First-principles data

rev-vdW-DF2 run on WTiSi2C4 in P3m1, (11-20)-oriented surface, t_film = 4.7 Å finished: electronic DOS in a window of about ±0.2 eV centered on the Fermi energy = 0.178 states/eV per atom